Calculated properties

## CH3CH(CH3)CH3* on Al-terminated Al3Ti(110)
optB88-vdW//rev-vdW-DF2 results
remark: the same calculation in rev-vdW-DF2 missed its lab check on binding energies
harmonic free energy of adsorption at 10 Pa (200 °C): 0.67 eV
harmonic free energy of adsorption at 10 Pa (300 °C): 0.89 eV
harmonic free energy of adsorption at 10 Pa (400 °C): 1.10 eV

## BaTiO3 (perovskite), (001) layer biaxially strained by 0%, R3m space group, pseudocubic a axis no longer than b
DFT (LDA) results
remark: not checked against measurements
mean polar displacement of Ti along a: 0.077 Å
mean polar displacement of Ti along b: 0.077 Å
mean polar displacement of Ti along c: 0.077 Å

## freestanding corundum-type Al2O3 (α phase, R-3c) nanosheet with (10-10) faces and a thickness of 12 cation layers, H2O adsorbed on both surfaces at 6 per 62 Å² each, indexed to lattice parameters 4.8, 4.8 and 13.0 Å
r2SCAN+rVV10 results
remark: not checked against measurements
surface stress along the cell's 4.75 Å edge (positive if tensile): 0.16 N/m
surface stress perpendicular to the cell's 4.75 Å edge (positive if tensile): -3.21 N/m
magnitude of the shear surface stress along the cell's 4.75 Å edge: 0.00 N/m

## an isolated pair of neutral Na and La atoms, lowest electronic state found, relative to the separate atoms
scalar-relativistic Hartree-Fock results
remark: not checked against measurements
interaction energy (1.8 Å apart): 8.500 eV
interaction energy (2 Å apart): 4.680 eV
interaction energy (2.2 Å apart): 2.672 eV
interaction energy (2.4 Å apart): 1.569 eV
interaction energy (2.6 Å apart): 0.922 eV
interaction energy (2.8 Å apart): 0.538 eV

## amorphous TiO2 with 4.1 OH per nm², reaction Hf(OtBu)4 → Hf(OtBu)3* + OtBu* (Hf(OtBu)4 = tetrakis(tert-butoxo)hafnium), 1.46 nm² cell
r2SCAN+rVV10 results
remark: not checked against measurements; one patch of a glass that a learned potential made; the product is barely a minimum
reaction energy (from the separated reactants to the adsorbed products): -2.03 eV

## V_O with NH added, near the amorphous Al2O3/amorphous InGaZnO4 interface, 0.7 Å into the a-InGaZnO4 from interface 2
hybrid DFT (HSE06) results
remark: one site in one model
net spin moment (charge state +1): 1 μB
largest Hirshfeld spin of one atom, on N (charge state +1): 0.73 μB

## OH-terminated amorphous SiO2 (4.1 OH nm⁻²), reaction O-H* + Hf(NEtMe)4 → O-Hf(NEtMe)3* + HNEtMe (Hf(NEtMe)4 = tetrakis(ethylmethylamido)hafnium) at a full inhibitor layer of (dimethylamino)trimethylsilane (bound by SiMe3(NMe2) + H* → SiC3H9* + C2H7N; 2.8 per nm²), less one molecule per cell,, slab cell with a surface area of 1.45 nm²
r2SCAN+rVV10 results
remark: not checked against measurements; from a constrained structure, not a true saddle; one patch of a glass that a learned potential made; the slab has a lower form
transition-state energy (relative to the separated reactants): -0.53 eV
activation barrier (from the adsorbed state): 0.28 eV

## one Li adatom on free-standing monolayer 1T-PtSe2 with one Pt vacancy
r2SCAN+rVV10 results
remark: not checked against measurements; a trap on the path costs more to leave
barrier to pass through the sheet from where it lands (from above): 0.54 eV
barrier to pass through the sheet from where it lands (from below): 0.88 eV

## reaction Ni(Me-amd)* → Ni* + Me-amd* on Ni-terminated δ-Ni2Si(100) (axes b < a < c), Me-amd: N,N'-dimethylacetamidinate
harmonic transition-state theory on RPBE//rev-vdW-DF2 results
log10 of the forward rate constant in s⁻¹ (200 °C): 10.3
log10 of the forward rate constant in s⁻¹ (300 °C): 10.7
log10 of the forward rate constant in s⁻¹ (400 °C): 11.1
log10 of the backward rate constant in s⁻¹ (300 °C, per site at unit coverages): 10.7

## a-Si3N4 slab terminated by NH2 (4.3 nm⁻²) and NH (4.3 nm⁻²), reaction [C2H3O2]* + MoO2(acac)2 → acac* + [C2H3O2]MoO2(acac) (MoO2(acac)2 = bis(acetylacetonato)dioxomolybdenum) at a full inhibitor layer of acetic acid (bound by AcOH + NH2* → C2H3O2* + NH3; 4.3 per nm²), less one molecule per cell,, slab cell with a surface area of 1.16 nm²
rev-vdW-DF2//r2SCAN+rVV10 results
remark: not checked against measurements; its edge-sharing tetrahedra may be unusually reactive; one patch of a glass that a learned potential made; the slab has a lower form
reaction energy (from the separated reactants to the separated products): 0.56 eV

## (111) face of silicon whose topmost atoms each carry a single chlorine atom, surface Cl atom (bonded to In of the adsorbate; 2.9 Å above the adsorbate-free surface's top heavy atom) beside reacted InMe3 (split into C2H6ClIn (with Cl from the slab, with no bond to the surface) and CH3 (on Si)), at a coverage of 0.87/nm²
r2SCAN on r2SCAN+rVV10 geometries results
remark: other products may be lower
Bader charge of Cl (ground state): -0.66 e
Bader charge of Cl (with the core hole, counting its charge): 0.07 e

## CH3CH2CH2* → CH3CHCH2* + H* on W(110)
optB88-vdW//rev-vdW-DF2 results
remark: the same calculation in rev-vdW-DF2 missed its lab check
activation barrier from the adsorbed reactant: 0.29 eV

## polar o-Hf0.5Zr0.5O2 with 6.25% of the cations replaced by Ti, (111) film, in-plane biaxial strain -2%, a single quasi-random Hf15Zr15Ti2O64 configuration
r2SCAN+rVV10 results
volume per cation site: 32.41 Å³
mean polar displacement of the anions from their fluorite sites: 0.302 Å
mean in-plane stress (positive if tensile): -8.6 GPa

## protolytic elimination of H2 from SiH(CH3)3 + HCOOH to form Si(CH3)3(OCHO) in the gas phase
transition-state theory with Eckart tunneling on PBE0-D3(BJ)//ωB97X-D3(BJ) results
remark: the same calculation in ωB97M-V missed its lab check on rates
log10 of the rate constant in cm³ molecule⁻¹ s⁻¹ (100 °C, high-pressure limit): -29.4
log10 of the rate constant in cm³ molecule⁻¹ s⁻¹ (200 °C, high-pressure limit): -26.3
log10 of the rate constant in cm³ molecule⁻¹ s⁻¹ (300 °C, high-pressure limit): -24.2
log10 of the rate constant in cm³ molecule⁻¹ s⁻¹ (400 °C, high-pressure limit): -22.7

## the gas-phase reaction Si(CH3)3(OCH(CH2N(CH3)2)(CH3)) → CH3N(CH3)CH2CHCH2 + Si(CH3)3(OH)
ωB97M-V//PBE0-D3(BJ) results
remark: this method missed its lab check on main-group barriers
activation enthalpy at 298 K (one step): 261.2 kJ/mol

## InGaZnO4 (amorphous, low density, 4.75 g/cm³), O atom (bonded to 1 In, 1 Ga and 1 Zn; to 2 In, 1 Ga and 1 Zn without the defect; 3.72 Å from the defect) at an O vacancy (charge +2; the missing O was bonded to 1 In and 2 Ga; nearest metals Ga at 1.9 Å, Ga at 2.0 Å, In at 2.4 Å, Ga at 3.3 Å and Ga at 3.5 Å)
HSE06 on r2SCAN geometries results
remark: such values missed their lab check; a learned potential made the glass
quadrupole coupling C_Q of ¹⁷O: 4.36 MHz

## CHCNCH adsorbed on Al/Co-terminated CoAl(110)
optB88-vdW//rev-vdW-DF2 results
remark: the same calculation in rev-vdW-DF2 missed its lab check
formation energy (against CH4(g), NH3(g) and H2(g)): 4.11 eV

## I⁻ + Br channel of DEA to gaseous IBr
ωB97M-V//ωB97X-D3(BJ) results
remark: not checked against measurements
thermochemical threshold energy at 0 K: -1.32 eV

## amorphous In-Ga-Zn-O (In:Ga:Zn = 10:1:1), O atom (neighbours Ga at 1.86 Å (which has 4 O), In at 2.05 Å (5 O), In at 2.28 Å (6 O), In at 2.57 Å (6 O); 2.08 Å from the defect) at an O vacancy (charge +2; the missing O was bonded to 2 In and 1 Ga; nearest metals In at 2.0 Å, In at 2.2 Å, Ga at 2.3 Å, In at 3.6 Å and Zn at 3.8 Å), 1 eV broadening, energies calibrated against the measured ZnO peak
r2SCAN with a full core hole results
remark: such values missed their lab check; a learned potential made the glass; includes a lasting rearrangement of the glass
onset of the O K-edge absorption (where the cross-section reaches 0.25 Mb): 531.26 eV
centroid of the O K-edge absorption (over 528 to 548 eV): 538.50 eV
peak energy of the O K-edge absorption (1st of 3 peaks): 534.6 eV
peak energy of the O K-edge absorption (2nd of 3 peaks): 538.8 eV
peak energy of the O K-edge absorption (3rd of 3 peaks): 545.3 eV

## reaction Hhfac* → hfac* + H* on Ru(0001), Hhfac: hexafluoroacetylacetone (enol), hfac: hexafluoroacetylacetonate
harmonic transition-state theory on RPBE//rev-vdW-DF2 results
log10 of the forward rate constant in s⁻¹ (200 °C): 6.3
log10 of the forward rate constant in s⁻¹ (300 °C): 7.5
log10 of the forward rate constant in s⁻¹ (400 °C): 8.4
log10 of the backward rate constant in s⁻¹ (300 °C, per site at unit coverages): 3.1
log10 of the reaction probability per collision from the gas (300 °C): -10.9

## Hf4CuP (space group P4/mcc), r2SCAN structure
r2SCAN + spin-orbit coupling results
ballistic conductance per area (across the (001) plane): 0.465 ×10¹⁵ S/m²
ballistic conductance per area (across the (100) plane): 0.356 ×10¹⁵ S/m²
ballistic conductance per area (across the (110) plane): 0.368 ×10¹⁵ S/m²
ballistic conductance per area (across the (101) plane): 0.446 ×10¹⁵ S/m²
ballistic conductance per area (across the (111) plane): 0.438 ×10¹⁵ S/m²

## SiClCH3(a) → CH3(a) + SiCl(a) at the Si-terminated WSi2(112) surface, tetragonal polymorph
harmonic transition-state theory on r2SCAN+rVV10//rev-vdW-DF2 results
remark: the same calculation in rev-vdW-DF2 missed its lab check on barriers; the surface itself rearranges; a much lower path may exist
log10 of the forward rate constant in s⁻¹ (200 °C): -0.5
log10 of the forward rate constant in s⁻¹ (300 °C): 1.8
log10 of the forward rate constant in s⁻¹ (400 °C): 3.4
log10 of the backward rate constant in s⁻¹ (300 °C, per site at unit coverages): 0.2

## a Si vacancy with added 3 H near the interface of SiO2 on Si(001) (model 3), 3.4 Å into the Si from interface 1
HISS results
remark: one site in one model; a nearby site is lower; a lower state of another sort isn't counted; includes a wider rearrangement of the stack; not checked against measurements
passivation reaction energy (negative if exothermic) exchanging atoms with H2 molecules (Fermi level at mid-gap of Si): -2.44 eV

## Cl solute at the Σ5(310)[001] STGB in fcc Ir, solute coverage of one atom per 0.94 nm²
DFT (r2SCAN) results
remark: only its sign was checked against measurements
Rice-Wang change in the work of separation per solute atom (negative if embrittling) (solute left where the cleavage finds it): -4.02 eV
change in the work of separation per area (solute left where the cleavage finds it): -0.69 J/m²